AlMg$_4$O$_{16}$Ti$_7$ (P$\bar{1}$)
functional: r2SCAN+U
remark: the magnetic order is undecided
magnetic moment per atom: 0.04 Bohr magnetons per atom

Al$_3$O$_6$Sc (Pna2$_1$)
functional: HSE06 hybrid DFT
magnetic moment per atom: 0.00 Bohr magnetons per atom